KNaPdH₄ (#119) by PET-MAD-S 1.6 (machine-learned potential) → E_form -0.29 eV atom⁻¹
ZrSnS2Se2 (P2/m), sheet, 1 layer by PBE+D3(BJ) → E_form -0.83 eV atom⁻¹
ZrRuO₄ (#109) by SCAN (remark: doubtful: it includes the strain energy of another functional's geometry) → E_form -2.39 eV atom⁻¹
Al₁₂Ag₃Au (#229) by MACE-MPA-0 (machine-learned potential) → E_form 0.00 eV atom⁻¹
HfTaSi (#46) by DFT-PBEsol → E_form -0.69 eV atom⁻¹
Ga₅Sb₃PAs (#1) by DFT-PBE → E_form -0.23 eV atom⁻¹
LuIn3Al4O12 (R3) by DFT-PBEsol → E_form -2.61 eV atom⁻¹
C₄AsP₃Te₂, 2D slab by DFT-PBE (remark: doubtful: it includes the strain energy of another functional's geometry) → E_form 0.74 eV atom⁻¹
LiBeAs (P4/nmm) by MACE-MPA-0+D3(BJ) (machine-learned potential) → E_form -0.50 eV atom⁻¹
Sc2InGaO6 (R3) by SevenNet-l3i5 (machine-learned potential) → E_form -2.58 eV atom⁻¹
EuAlGa₃ (#107) by DFT-PBE → E_form -0.41 eV atom⁻¹
α-Ga₂O₃ (#167) by DFT-PBE (remark: doubtful: it includes the strain energy of another functional's geometry) → E_form -1.86 eV atom⁻¹ [measured: Ga2O3 (C2/m): formation enthalpy = -1080 kJ/mol]
Zr₃CN₂ (#71) by PET-MAD-S 1.6 (machine-learned potential) → E_form -1.73 eV atom⁻¹
Ti3Co3Si2Ge (P-6) by DFT-PBE → E_form -0.73 eV atom⁻¹
W₂MoGeSi₅ (#8) by DFT-PBEsol → E_form -0.42 eV atom⁻¹
K4Ag2SbBi (Amm2) by DFT (LDA) (remark: doubtful: it includes the strain energy of another functional's geometry) → E_form -0.34 eV atom⁻¹
Sb₂O₅ (#63) by DFT-r2SCAN (remark: doubtful: it includes the strain energy of another functional's geometry) → E_form -1.40 eV atom⁻¹ [measured: Sb2O5 (C2/c): formation enthalpy = -234 kcal/mol (298 K)]
SnGe (R-3m) by PBE+D3(BJ) (remark: doubtful: it includes the strain energy of another functional's geometry) → E_form 0.04 eV atom⁻¹
Zn₅S₂Se₂Te (#119) by SevenNet-l3i5+D3(BJ) (machine-learned potential) → E_form -0.68 eV atom⁻¹
FeCo₂Ni (#123) by vdW-DF-cx (remark: doubtful: it includes the strain energy of another functional's geometry) → E_form 0.03 eV atom⁻¹
SnGeSi₁₀ (#6) by PET-MAD-S 1.6 (machine-learned potential) → E_form 0.05 eV atom⁻¹
Fe₂GeS₂Se (#7) by DFT-PBEsol → E_form -0.53 eV atom⁻¹
TiSnSe2S2, sheet by PET-MAD-S 1.6 (machine-learned potential) → E_form -0.89 eV atom⁻¹
B20 NiSi (P213) by SevenNet-0 (machine-learned potential) → E_form -0.45 eV atom⁻¹ [measured: NiSi (Pnma): formation enthalpy = -20.6 kcal/mol (298 K)]
Nb₃AsP₂ (#8) by DFT-PBEsol → E_form -0.98 eV atom⁻¹
Ni3Cu3Sn2 (Pm) by DFT-r2SCAN → E_form -0.05 eV atom⁻¹
ordered In₀.₅Ga₀.₅Se (#156) by PBE+D3(BJ) → E_form -0.50 eV atom⁻¹
H2Cd2O2BrCl (P3m1) by SevenNet-0+D3(BJ) (machine-learned potential) → E_form -1.18 eV atom⁻¹
VSnSe₄ (#12), 2D slab, 1 layer by r2SCAN+rVV10 (remark: doubtful: it includes the strain energy of another functional's geometry) → E_form -0.49 eV atom⁻¹
RuC2 (Pmmn) by optB88-vdW (remark: doubtful: it includes the strain energy of another functional's geometry) → E_form 0.51 eV atom⁻¹
Sn₂Ge₂SeS₂Te (#6) by rev-vdW-DF2 → E_form -0.33 eV atom⁻¹
HfTaSe₄ (#10), 2D slab, 1 layer by rev-vdW-DF2 → E_form -1.00 eV atom⁻¹